Task: estimate the r2SCAN result for Au<sub>5</sub>Pd<sub>5</sub>Zn<sub>2</sub> (C2/m, monoclinic).
Answer: unscreened free-carrier plasma energy ħω_p 5.84 eV, minimum unscreened plasma energy over polarizations 5.65 eV, −ε<sub>1</sub>/ε<sub>2</sub> at 633 nm 0.50, α<sub>s</sub> (opaque sample) 34 %, luminous transmittance T<sub>lum</sub> for a 10 nm thin film 30 % and spectral extent of optical hyperbolicity 0.00 eV

Task: estimate the r2SCAN result for Pd<sub>8</sub>Sr<sub>3</sub>Y (R3m, rhombohedral).
Answer: unscreened free-carrier plasma energy ħω_p 3.11 eV, minimum unscreened plasma energy over polarizations 2.97 eV, lowest plasmon energy ħω_pl 8.16 eV, −ε<sub>1</sub>/ε<sub>2</sub> at 633 nm 0.27, α<sub>s</sub> (opaque sample) 44 % and luminous transmittance T<sub>lum</sub> for a 10 nm thin film 27 %

Q: What does r2SCAN give for AlIr<sub>3</sub>Sc<sub>2</sub> (Cmmm, orthorhombic)?
A: The unscreened free-carrier plasma energy ħω_p is 2.16 eV, the minimum unscreened plasma energy over polarizations is 1.64 eV, the lowest plasmon energy ħω_pl is 15.88 eV, the −ε<sub>1</sub>/ε<sub>2</sub> at 633 nm is 0.14, the α<sub>s</sub> (opaque sample) is 43 % and the luminous transmittance T<sub>lum</sub> for a 10 nm thin film is 29 %.

Task: estimate the r2SCAN result for CCa<sub>2</sub>Mo<sub>2</sub>Si<sub>2</sub> (C2/m, monoclinic).
Answer: unscreened free-carrier plasma energy ħω_p 2.32 eV, minimum unscreened plasma energy over polarizations 1.96 eV, lowest plasmon energy ħω_pl 17.00 eV, α<sub>s</sub> (opaque sample) 51 %, luminous transmittance T<sub>lum</sub> for a 10 nm thin film 24 % and spectral extent of optical hyperbolicity 0.00 eV

Q: What does r2SCAN+rVV10 give for As<sub>6</sub>ScSr<sub>3</sub>Zr<sub>2</sub> (C2/m, monoclinic)?
A: The unscreened free-carrier plasma energy ħω_p is 2.59 eV, the minimum unscreened plasma energy over polarizations is 2.01 eV, the lowest plasmon energy ħω_pl is 15.53 eV, the α<sub>s</sub> (opaque sample) is 61 %, the luminous transmittance T<sub>lum</sub> for a 10 nm thin film is 41 % and the spectral extent of optical hyperbolicity is 0.00 eV.

Q: What does r2SCAN give for BNi<sub>5</sub>Si (P4/mmm, tetragonal)?
A: The unscreened free-carrier plasma energy ħω_p is 3.72 eV, the minimum unscreened plasma energy over polarizations is 3.52 eV, the lowest plasmon energy ħω_pl is 19.19 eV, the −ε<sub>1</sub>/ε<sub>2</sub> at 633 nm is 0.19, the α<sub>s</sub> (opaque sample) is 38 % and the luminous transmittance T<sub>lum</sub> for a 10 nm thin film is 18 %.

Task: estimate the r2SCAN+rVV10 result for SbSe<sub>2</sub>Zr<sub>2</sub> (R-3m, rhombohedral).
Answer: unscreened free-carrier plasma energy ħω_p 2.81 eV, minimum unscreened plasma energy over polarizations 0.95 eV, lowest plasmon energy ħω_pl 17.93 eV, α<sub>s</sub> (opaque sample) 60 %, luminous transmittance T<sub>lum</sub> for a 10 nm thin film 40 % and spectral extent of optical hyperbolicity 0.06 eV

Task: estimate the r2SCAN result for MnSc<sub>4</sub>Zn<sub>3</sub> (P4/mmm, tetragonal).
Answer: unscreened free-carrier plasma energy ħω_p 3.95 eV, minimum unscreened plasma energy over polarizations 3.33 eV, lowest plasmon energy ħω_pl 13.40 eV, α<sub>s</sub> (opaque sample) 47 %, luminous transmittance T<sub>lum</sub> for a 10 nm thin film 35 % and spectral extent of optical hyperbolicity 0.00 eV

Task: estimate the r2SCAN result for NiRh3 (I4/mmm).
Answer: unscreened free-carrier plasma energy ħω_p 6.38 eV, minimum unscreened plasma energy over polarizations 5.63 eV, lowest plasmon energy ħω_pl 8.91 eV, −ε<sub>1</sub>/ε<sub>2</sub> at 633 nm 1.0, α<sub>s</sub> (opaque sample) 20 % and luminous transmittance T<sub>lum</sub> for a 10 nm thin film 11 %

Q: What does r2SCAN give for Co<sub>3</sub>Si (Pmmn, orthorhombic)?
A: The unscreened free-carrier plasma energy ħω_p is 5.16 eV, the minimum unscreened plasma energy over polarizations is 4.62 eV, the lowest plasmon energy ħω_pl is 20.08 eV, the −ε<sub>1</sub>/ε<sub>2</sub> at 633 nm is 0.36, the α<sub>s</sub> (opaque sample) is 34 % and the luminous transmittance T<sub>lum</sub> for a 10 nm thin film is 21 %.

Task: estimate the r2SCAN result for Hf<sub>3</sub>Ni<sub>2</sub>Zn (P4/mmm, tetragonal).
Answer: unscreened free-carrier plasma energy ħω_p 4.12 eV, minimum unscreened plasma energy over polarizations 3.89 eV, lowest plasmon energy ħω_pl 15.59 eV, −ε<sub>1</sub>/ε<sub>2</sub> at 633 nm 0.16, α<sub>s</sub> (opaque sample) 43 % and luminous transmittance T<sub>lum</sub> for a 10 nm thin film 31 %

Task: estimate the r2SCAN result for BaInSn<sub>2</sub>Zn (I-4m2, tetragonal).
Answer: unscreened free-carrier plasma energy ħω_p 4.09 eV, minimum unscreened plasma energy over polarizations 1.93 eV, lowest plasmon energy ħω_pl 11.15 eV, −ε<sub>1</sub>/ε<sub>2</sub> at 633 nm 0.04, α<sub>s</sub> (opaque sample) 39 % and luminous transmittance T<sub>lum</sub> for a 10 nm thin film 17 %

Task: estimate the r2SCAN result for TiZn<sub>6</sub> (R-3m, rhombohedral).
Answer: unscreened free-carrier plasma energy ħω_p 4.48 eV, minimum unscreened plasma energy over polarizations 4.13 eV, lowest plasmon energy ħω_pl 13.23 eV, α<sub>s</sub> (opaque sample) 46 %, luminous transmittance T<sub>lum</sub> for a 10 nm thin film 30 % and spectral extent of optical hyperbolicity 0.00 eV

Q: What does r2SCAN give for AmLiSe<sub>2</sub> (R-3m, rhombohedral)?
A: The unscreened free-carrier plasma energy ħω_p is 2.15 eV, the minimum unscreened plasma energy over polarizations is 1.49 eV, the lowest plasmon energy ħω_pl is 1.17 eV, the width of the transparency window above the plasmon is 0.00 eV, the α<sub>s</sub> (opaque sample) is 76 % and the luminous transmittance T<sub>lum</sub> for a 10 nm thin film is 65 %.

Q: What does r2SCAN+rVV10 give for BiLaMgSn (Pmmm, orthorhombic)?
A: The unscreened free-carrier plasma energy ħω_p is 6.66 eV, the minimum unscreened plasma energy over polarizations is 5.62 eV, the lowest plasmon energy ħω_pl is 12.57 eV, the −ε<sub>1</sub>/ε<sub>2</sub> at 633 nm is 0.62, the α<sub>s</sub> (opaque sample) is 31 % and the luminous transmittance T<sub>lum</sub> for a 10 nm thin film is 35 %.

Task: estimate the r2SCAN result for Heusler InNi<sub>2</sub>Zr.
Answer: unscreened free-carrier plasma energy ħω_p 4.21 eV, lowest plasmon energy ħω_pl 13.94 eV, α<sub>s</sub> (opaque sample) 48 %, luminous transmittance T<sub>lum</sub> for a 10 nm thin film 34 % and average interband contribution to Im(ε) in the 800–2500 nm range 27

Task: estimate the r2SCAN result for AlRe<sub>2</sub> (I4/mmm, tetragonal).
Answer: unscreened free-carrier plasma energy ħω_p 4.85 eV, minimum unscreened plasma energy over polarizations 4.36 eV, α<sub>s</sub> (opaque sample) 51 %, luminous transmittance T<sub>lum</sub> for a 10 nm thin film 21 %, spectral extent of optical hyperbolicity 0.00 eV and average interband contribution to Im(ε) in the 800–2500 nm range 9.0

Q: What does r2SCAN give for BaPtSnZn<sub>2</sub> (I4mm, tetragonal)?
A: The unscreened free-carrier plasma energy ħω_p is 4.17 eV, the minimum unscreened plasma energy over polarizations is 4.11 eV, the lowest plasmon energy ħω_pl is 11.22 eV, the −ε<sub>1</sub>/ε<sub>2</sub> at 633 nm is 0.28, the α<sub>s</sub> (opaque sample) is 39 % and the luminous transmittance T<sub>lum</sub> for a 10 nm thin film is 22 %.

Q: What does r2SCAN give for AlGa<sub>5</sub>Mg<sub>2</sub> (Pbam, orthorhombic)?
A: The unscreened free-carrier plasma energy ħω_p is 8.41 eV, the minimum unscreened plasma energy over polarizations is 8.04 eV, the lowest plasmon energy ħω_pl is 13.84 eV, the −ε<sub>1</sub>/ε<sub>2</sub> at 633 nm is 2.2, the α<sub>s</sub> (opaque sample) is 12 % and the luminous transmittance T<sub>lum</sub> for a 10 nm thin film is 11 %.

Task: estimate the r2SCAN result for BiCuMg<sub>14</sub> (P-6m2, hexagonal).
Answer: unscreened free-carrier plasma energy ħω_p 4.70 eV, minimum unscreened plasma energy over polarizations 4.44 eV, lowest plasmon energy ħω_pl 11.36 eV, −ε<sub>1</sub>/ε<sub>2</sub> at 633 nm 1.7, α<sub>s</sub> (opaque sample) 16 % and luminous transmittance T<sub>lum</sub> for a 10 nm thin film 19 %

Q: What does r2SCAN+rVV10 give for C<sub>24</sub>H<sub>24</sub>F<sub>6</sub>PS<sub>16</sub> (P-1, triclinic)?
A: The unscreened free-carrier plasma energy ħω_p is 0.84 eV, the minimum unscreened plasma energy over polarizations is 0.01 eV, the lowest plasmon energy ħω_pl is 0.59 eV, the interband absorption onset energy is 1.01 eV, the width of the transparency window above the plasmon is 0.42 eV and the α<sub>s</sub> (opaque sample) is 87 %.

Task: estimate the r2SCAN result for SmCoC₂ (samarium cobalt carbide) (Amm2, #38).
Answer: unscreened free-carrier plasma energy ħω_p 2.14 eV, minimum unscreened plasma energy over polarizations 2.04 eV, lowest plasmon energy ħω_pl 14.41 eV, α<sub>s</sub> (opaque sample) 56 %, luminous transmittance T<sub>lum</sub> for a 10 nm thin film 38 % and spectral extent of optical hyperbolicity 0.00 eV

Q: What does r2SCAN give for Bi<sub>2</sub>Ga<sub>3</sub>In<sub>8</sub> (C2/m, monoclinic)?
A: The unscreened free-carrier plasma energy ħω_p is 5.55 eV, the minimum unscreened plasma energy over polarizations is 5.31 eV, the lowest plasmon energy ħω_pl is 11.72 eV, the −ε<sub>1</sub>/ε<sub>2</sub> at 633 nm is 1.3, the α<sub>s</sub> (opaque sample) is 17 % and the luminous transmittance T<sub>lum</sub> for a 10 nm thin film is 13 %.

Q: What does r2SCAN give for Pr₂Rh₃Ge (praseodymium rhodium germanide) (R3̄m, #166)?
A: The unscreened free-carrier plasma energy ħω_p is 4.50 eV, the minimum unscreened plasma energy over polarizations is 3.93 eV, the lowest plasmon energy ħω_pl is 12.67 eV, the −ε<sub>1</sub>/ε<sub>2</sub> at 633 nm is 0.08, the α<sub>s</sub> (opaque sample) is 40 % and the luminous transmittance T<sub>lum</sub> for a 10 nm thin film is 21 %.

Task: estimate the r2SCAN result for Pd<sub>6</sub>SSn<sub>2</sub> (P-62m, hexagonal).
Answer: unscreened free-carrier plasma energy ħω_p 3.90 eV, minimum unscreened plasma energy over polarizations 3.84 eV, lowest plasmon energy ħω_pl 13.76 eV, −ε<sub>1</sub>/ε<sub>2</sub> at 633 nm 0.31, α<sub>s</sub> (opaque sample) 39 % and luminous transmittance T<sub>lum</sub> for a 10 nm thin film 28 %

Task: estimate the r2SCAN result for ScSn<sub>2</sub>YZn<sub>2</sub> (P6<sub>3</sub>/mmc, hexagonal).
Answer: unscreened free-carrier plasma energy ħω_p 2.26 eV, minimum unscreened plasma energy over polarizations 1.77 eV, lowest plasmon energy ħω_pl 13.83 eV, α<sub>s</sub> (opaque sample) 45 %, luminous transmittance T<sub>lum</sub> for a 10 nm thin film 20 % and spectral extent of optical hyperbolicity 0.00 eV

Task: estimate the r2SCAN result for La<sub>3</sub>Pt<sub>2</sub>Zn<sub>9</sub> (Immm, orthorhombic).
Answer: unscreened free-carrier plasma energy ħω_p 3.64 eV, minimum unscreened plasma energy over polarizations 2.84 eV, lowest plasmon energy ħω_pl 12.86 eV, −ε<sub>1</sub>/ε<sub>2</sub> at 633 nm 0.38, α<sub>s</sub> (opaque sample) 35 % and luminous transmittance T<sub>lum</sub> for a 10 nm thin film 26 %

Task: estimate the r2SCAN result for NiSiTi<sub>4</sub> (P4/mcc, tetragonal).
Answer: unscreened free-carrier plasma energy ħω_p 2.05 eV, minimum unscreened plasma energy over polarizations 1.94 eV, lowest plasmon energy ħω_pl 16.80 eV, −ε<sub>1</sub>/ε<sub>2</sub> at 633 nm 0.05, α<sub>s</sub> (opaque sample) 43 % and luminous transmittance T<sub>lum</sub> for a 10 nm thin film 25 %

Task: estimate the r2SCAN result for RuSi<sub>2</sub>Y<sub>2</sub> (P4/mbm, tetragonal).
Answer: unscreened free-carrier plasma energy ħω_p 3.24 eV, minimum unscreened plasma energy over polarizations 2.58 eV, lowest plasmon energy ħω_pl 16.85 eV, α<sub>s</sub> (opaque sample) 50 %, luminous transmittance T<sub>lum</sub> for a 10 nm thin film 26 % and spectral extent of optical hyperbolicity 0.00 eV

Q: What does r2SCAN give for SrAu2Al2 (I4/mmm)?
A: The unscreened free-carrier plasma energy ħω_p is 5.90 eV, the minimum unscreened plasma energy over polarizations is 4.61 eV, the lowest plasmon energy ħω_pl is 9.09 eV, the −ε<sub>1</sub>/ε<sub>2</sub> at 633 nm is 0.57, the α<sub>s</sub> (opaque sample) is 32 % and the luminous transmittance T<sub>lum</sub> for a 10 nm thin film is 25 %.

Q: What does r2SCAN give for B<sub>6</sub>Ca<sub>3</sub>Ir<sub>8</sub> (Fmmm, orthorhombic)?
A: The unscreened free-carrier plasma energy ħω_p is 3.14 eV, the minimum unscreened plasma energy over polarizations is 2.82 eV, the lowest plasmon energy ħω_pl is 18.15 eV, the α<sub>s</sub> (opaque sample) is 50 %, the luminous transmittance T<sub>lum</sub> for a 10 nm thin film is 27 % and the spectral extent of optical hyperbolicity is 0.00 eV.

Task: estimate the r2SCAN result for Cu<sub>2</sub>Ga<sub>7</sub>Y<sub>3</sub> (R-3m, rhombohedral).
Answer: unscreened free-carrier plasma energy ħω_p 4.16 eV, minimum unscreened plasma energy over polarizations 3.83 eV, lowest plasmon energy ħω_pl 14.31 eV, α<sub>s</sub> (opaque sample) 40 %, luminous transmittance T<sub>lum</sub> for a 10 nm thin film 14 % and spectral extent of optical hyperbolicity 0.00 eV